[DFT (PBEsol)] Li2Mg2In (R3m): compression modulus = 33 GPa